Simulation summary

r2SCAN predicts that tetragonal Al1 Ba1 F1 O4 Sr2 (space group I4/mcm, no. 140) has a me* of 1.10 m_e.

r2SCAN+U gives monoclinic F5 O1 V2 (space group C2, no. 5) a me* of 16.00 m_e.

r2SCAN+rVV10 gives orthorhombic sodium strontium mercury antimonide Na2SrHgSb2 (space group Pmc2_1, no. 26) a me* of 0.07 m_e.

r2SCAN+rVV10 predicts that monoclinic magnesium tin selenide MgSn2Se4 (space group C2/m, no. 12) has a me* of 0.24 m_e.

r2SCAN+rVV10 gives orthorhombic cesium arsenide Cs2As3 (space group Fmmm, no. 69) a me* of 0.77 m_e.

r2SCAN predicts that cubic sodium calcium manganese hydride NaCaMnH6 (space group F-43m, no. 216) has a me* of 3.10 m_e.

r2SCAN+rVV10 predicts that cubic sodium tin iodide Na6SnI8 (space group Fm-3m, no. 225) has a me* of 0.53 m_e.

r2SCAN+rVV10 gives monoclinic thallium bismuth neptunium selenide Tl3Bi2NpSe6 (space group C2/m, no. 12) a me* of 0.25 m_e.

r2SCAN+rVV10 predicts that trigonal At1 Sb1 Te1 (space group P3m1, no. 156) has a me* of 0.39 m_e.

r2SCAN+rVV10 predicts that Rb2CuVSe4 (space group Fddd) has a me* of 3.20 m_e.

r2SCAN+rVV10 gives monoclinic F5 H3 N1 P1 (space group P2_1/c, no. 14) a me* of 0.59 m_e.

r2SCAN+U gives monoclinic zirconium vanadium oxide ZrV2O6 (space group Cm, no. 8) a me* of 4.10 m_e.

r2SCAN gives CdPd2(PO4)2 (space group Fddd) a me* of 0.95 m_e.

r2SCAN predicts that monoclinic magnesium manganese sulfide Mg3MnS4 (space group P2/c, no. 13) has a me* of 2.40 m_e.

r2SCAN+U+rVV10 gives SrMnCl6 (space group C2/c) a me* of 2.00 m_e.

r2SCAN gives monoclinic C6 Cs2 K1 Mn1 N6 (space group P2_1/c, no. 14) a me* of 37.00 m_e.

r2SCAN gives monoclinic Nd1 O4 P1 (space group P2_1/c, no. 14) a me* of 1.60 m_e.

r2SCAN gives orthorhombic gallium oxide GaO (space group Imm2, no. 44) a me* of 0.27 m_e.

r2SCAN+rVV10 gives monoclinic bismuth scandium indium sulfide BiScIn2S6 (space group P2_1/m, no. 11) a me* of 0.78 m_e.

r2SCAN+rVV10 predicts that trigonal Cs3 O6 Rb1 Se2 (space group P-3m1, no. 164) has a me* of 2.70 m_e.

r2SCAN gives trigonal As2 O6 Tb1 Tl3 (space group P-3m1, no. 164) a me* of 2.60 m_e.

r2SCAN+rVV10 predicts that Au(O2)Cl (space group C2/c) has a me* of 1.80 m_e.

r2SCAN+rVV10 gives trigonal Ge1 In1 Se3 (space group P-31m, no. 162) a me* of 0.14 m_e.

r2SCAN+rVV10 predicts that orthorhombic C10H10N4 (space group P2_12_12, no. 18) has a me* of 7.00 m_e.